DFT results

(110) surface of tantalum carrying 4.9 Cl per nm² on the terrace, etch step *TaCl2 + *Cl → TaCl3(g) (the Ta is an adatom, and takes Cl from the terrace), 1.23 nm² slab cell | rev-vdW-DF2//r2SCAN+rVV10 (remark: not checked against measurements; the product is barely a minimum) | ΔEr for forming the adsorbed products, before they desorb 0.42 eV | E_des of the gaseous product 4.43 eV
bare monoclinic HfO2(001), surface Hf atom (bonded to 6 O and H; 1.0 Å below the adsorbate-free surface's top heavy atom) beside reacted Si2H6 (split into H5Si2 (on Hf and O) and H (on Hf)), coverage 0.95 per nm² | r2SCAN+rVV10 (remark: the surface is metastable, as it has a lower form; other products may be lower) | shortest Hf–O bond length 2.01 Å | longest Hf-O bond distance 2.65 Å | length of the Hf–H bond 2.13 Å
α-cristobalite SiO2(101) at a hydroxyl coverage of 4.9 nm⁻² (one OH per silanol Si), reaction O-H* + W(NtBu)2(NMe2)2 → O-W(NtBu)(NHtBu)(NMe2)2* (addition across a double bond), A_cell = 1.63 nm² | HSE06-D3(BJ)//r2SCAN+rVV10 with a ωB97M-V cluster correction (remark: not checked against measurements) | Ea as the largest rise from a minimum to a saddle point 0.47 eV | energy of the transition state with respect to the infinitely separated reactants -0.73 eV | Ea,rev, largest minimum-to-saddle rise 0.88 eV | effective activation barrier E_eff (maximum height of any state above any preceding state) 0.47 eV
protolytic elimination of HCl from W(OH)Cl5 + H2O to form W(OH)2Cl4 in the gas phase | transition-state theory with Eckart tunneling on PW6B95-D3(BJ)//ωB97X-D3(BJ) (remark: the same calculation in ωB97M-V missed its lab check on rates) | common logarithm of the high-pressure limiting rate coefficient in cm³ molecule⁻¹ s⁻¹ at 100 °C -24.0 | common logarithm of the high-pressure limiting rate coefficient in cm³ molecule⁻¹ s⁻¹ at 200 °C -21.9 | common logarithm of the high-pressure limiting rate coefficient in cm³ molecule⁻¹ s⁻¹ at 300 °C -20.5 | common logarithm of the high-pressure limiting rate coefficient in cm³ molecule⁻¹ s⁻¹ at 400 °C -19.5
amorphous In-Ga-Zn oxide (In:Ga:Zn = 2:1:1), In atom (neighbours O at 2.02, 2.11, 2.17, 2.17 and 2.39 Å; nearest metal In at 3.14 Å; 4.36 Å from the defect) at an O vacancy with one H 3.4 Å away (charge 0; as H on metal; the missing O was bonded to 3 In and 1 Zn; the metals nearest to the vacant site are Ga at 1.7 Å, In at 1.8 Å, In at 2.3 Å, Zn at 2.9 Å and In at 3.6 Å) | HSE06 on r2SCAN geometries (remark: a learned potential made the glass; this form is never the stable one in HSE06) | s-projected atomic spin population (PAW sphere) 0.004 electrons | p-electron spin moment of the atom within its PAW sphere 0.001 electrons | net spin of d character in the atom's projector augmented-wave sphere 0.000 electrons
amorphous oxide with a metal composition of In:Ga:Zn = 1:3:2, O atom (neighbours Ga at 1.85 Å (which has 4 O), Zn at 1.90 Å (4 O), Zn at 1.91 Å (4 O)), sample 6, generated by quenching, no defect introduced, smeared by 1 eV, energy axis anchored to the peak position measured for ZnO | LAK with a full core hole on r2SCAN geometries (remark: not checked against measurements; a learned potential made the glass) | O K-edge absorption intensity at the top of peak 1 of 4 (as a cross section) 1.22 Mb | σ_peak (O K-edge, 2nd of 4 peaks) 0.69 Mb | maximum cross-section of the 3rd of 4 peaks in the O K-edge absorption spectrum 0.41 Mb | cross section at the 4th of 4 maxima in the O K-edge XANES 0.47 Mb
α-Al2O3 (R-3c), Os on Al's site, charge +1, spin 1, about C1 symmetry, nucleus: Al with 6 O at 1.85 to 1.97 Å, 3.3 Å from the atom with the most spin | PBEsol on HSE06 geometries (remark: not fully relaxed) | e²qQ/h of ²⁷Al -1.33 MHz | net spin within the atom's Voronoi cell 0.007 electrons
layered hexagonal (held flat) Al0.75Sc0.25N with Mg on 2.08% of the cation sites and Zr on 2.08% of the cation sites, stress-free, one quasi-random Al34Sc12ZrMgN48 cell | HSE06 on r2SCAN+rVV10 geometries (remark: this method missed its lab check) | calculated E_gap (counting any defect levels) 3.05 eV